r²SCAN run on InGaZnO4 quenched into the amorphous state at 3 K ps⁻¹, O atom (bonded to 2 In and 1 Zn; 3.74 Å from the defect) at an O vacancy holding two H (charge 0; as two H on metals; the missing O was bonded to 2 In and 1 Ga; nearest metals Ga at 1.9 Å, In at 2.0 Å, In at 2.5 Å, Zn at 3.1 Å and Ga at 3.4 Å) (remark: not checked against measurements; a learned potential made the glass; with the core hole its sign may differ) finished: initial-state O 1s binding-energy shift (relative to its element's mean in the defect-free film) = -0.43 eV, initial-state O 1s binding-energy shift (relative to the same atom without the defect) = 0.03 eV
r²SCAN run on amorphous In-Zn oxide (In:Zn = 1:3), O atom (bonded to 3 In and 1 Zn; 3.05 Å from the defect) at an O vacancy holding two H (charge +2; as one H on metal and a hydroxyl; the missing O was bonded to 1 In and 3 Zn; nearest metals Zn at 2.0 Å, Zn at 2.3 Å, Zn at 2.4 Å, In at 2.4 Å and Zn at 3.2 Å) (remark: not checked against measurements; a learned potential made the glass; without the cell's charged background, about 0.2 eV higher per unit of positive charge; with the core hole its sign may differ) finished: initial-state O 1s binding-energy shift (relative to its element's mean in the defect-free film) = 0.15 eV, initial-state O 1s binding-energy shift (relative to the same atom without the defect) = 0.13 eV
r²SCAN run on amorphous In-Ga-Zn-O (In:Ga:Zn = 4:1:1), O atom (bonded to 3 In and 1 Ga; 3.47 Å from the defect) at an O vacancy (charge +2; the missing O was bonded to 3 In and 1 Ga; nearest metals Ga at 2.1 Å, In at 2.5 Å, In at 2.5 Å, In at 2.6 Å and Zn at 2.8 Å) (remark: not checked against measurements; a learned potential made the glass; without the cell's charged background, about 0.2 eV higher per unit of positive charge; with the core hole its sign may differ) finished: initial-state O 1s binding-energy shift (relative to its element's mean in the defect-free film) = 0.94 eV, initial-state O 1s binding-energy shift (relative to the same atom without the defect) = 0.19 eV
r²SCAN run on amorphous In-Ga-Zn-O (In:Ga:Zn = 2:1:1), O atom (bonded to 1 In, 1 Ga and 1 Zn; 3.79 Å from the defect) at interstitial H (charge -1; as H on metal; nearest metals Ga at 1.8 Å, In at 2.0 Å, Zn at 2.5 Å, In at 3.1 Å and Ga at 3.2 Å) (remark: not checked against measurements; a learned potential made the glass; usually not the lowest form at this charge; without the cell's charged background, about 0.2 eV higher per unit of positive charge; with the core hole its sign may differ) finished: initial-state O 1s binding-energy shift (relative to its element's mean in the defect-free film) = -0.28 eV, initial-state O 1s binding-energy shift (relative to the same atom without the defect) = 0.01 eV
r²SCAN run on amorphous In-Ga oxide (In:Ga = 1:1), O atom (bonded to 2 In and 1 Ga; 2.80 Å from the defect) at an O vacancy (charge 0; the missing O was bonded to 3 Ga; nearest metals Ga at 1.5 Å, Ga at 1.7 Å, Ga at 2.5 Å, In at 3.0 Å and Ga at 3.3 Å) (remark: not checked against measurements; a learned potential made the glass; with the core hole its sign may differ) finished: initial-state O 1s binding-energy shift (relative to its element's mean in the defect-free film) = -0.05 eV, initial-state O 1s binding-energy shift (relative to the same atom without the defect) = 0.39 eV
r²SCAN run on Ga2O3 in the amorphous phase, O atom (bonded to 3 Ga; to 4 Ga without the defect; 2.40 Å from the defect) at interstitial H (charge -1; as H on metal; nearest metals Ga at 1.6 Å, Ga at 2.2 Å, Ga at 2.5 Å, Ga at 2.6 Å and Ga at 3.2 Å) (remark: not checked against measurements; a learned potential made the glass; usually not the lowest form at this charge; includes a lasting rearrangement of the glass; without the cell's charged background, about 0.2 eV higher per unit of positive charge; with the core hole its sign may differ) finished: initial-state O 1s binding-energy shift (relative to its element's mean in the defect-free film) = -0.02 eV, initial-state O 1s binding-energy shift (relative to the same atom without the defect) = -0.10 eV